Formula; System; Functional; Mn-Si bond length of the newly formed bond in the product [Å]
Si(100) (2×1) surface with two H per dimer, one on each dimer atom; reaction Si-H* + Mn(EtCp)2 → Si-Mn(EtCp)* + EtCpH (ligand exchange on a hydrogen-ended surface), slab model with a 1.18 nm² lateral cell; r2SCAN+rVV10; 2.45